formula & case & functional & remark & result \\
\hline
amorphous In-Ga-O with In:Ga = 1:2 & Ga atom (bonded to 5 O; 2.97 Å from the defect) at interstitial H (charge +1; as a hydroxyl; nearest metals Ga at 2.4 Å, Ga at 2.4 Å, Ga at 3.0 Å, Ga at 3.1 Å and In at 3.4 Å) & HSE06 on r2SCAN geometries & such values missed their lab check; a learned potential made the glass & ⁷¹Ga quadrupolar coupling constant C_Q 14.5 MHz \\
amorphous In-Ga oxide (In:Ga = 1:5) & Ga atom (bonded to 5 O at 1.83 to 2.26 Å), defect-free, quenched sample 6 & HSE06 on r2SCAN geometries & such values missed their lab check; a learned potential made the glass & ⁷¹Ga quadrupolar coupling constant C_Q 24.4 MHz \\
amorphous Ga-Zn-O with Ga:Zn = 2:1 & Ga atom (neighbours O at 1.83, 1.86 and 1.90 Å; H at 1.58 Å; nearest metal Ga at 3.10 Å; 1.58 Å from the defect) at an O vacancy holding two H (charge +2; as one H on metal and a hydroxyl; the missing O was bonded to 2 Ga and 2 Zn; nearest metals Ga at 1.7 Å, Ga at 2.3 Å, Zn at 2.4 Å, Zn at 2.5 Å and Ga at 3.5 Å) & r2SCAN & such values missed their lab check; a learned potential made the glass; the sign means little, as η is near 1 & ⁷¹Ga quadrupolar coupling constant C_Q 21.8 MHz; η (EFG) 0.88 \\
amorphous Ga$_2$O$_3$ & Ga atom (bonded to 5 O at 1.87 to 1.99 Å), quenched sample no. 8, free of defects & r2SCAN & such values missed their lab check; a learned potential made the glass; the sign means little, as η is near 1 & ⁷¹Ga quadrupolar coupling constant C_Q 21.7 MHz; η (EFG) 0.96 \\